a polar o-phase (Pca21) Hf0.5Zr0.5O2 (100) film with 6 layers of metal ions and vacuum on both sides (polar axis c, Hf and Zr in alternate planes, 1×2 cell, bare, doped with 2 Gd for Hf and 1 O vacancy per 51 Å² cell, dopants in the second cation layer at the face with the lower vacuum level before doping) was studied in PBEsol on r2SCAN+rVV10 geometries (remark: the same calculation in r2SCAN+rVV10 missed its lab check; the doped film is only metastable; the doped film is only metastable with the dopants in the middle), where its segregation energy (mid-film reference, negative values favorable) equals -0.076 eV per Gd.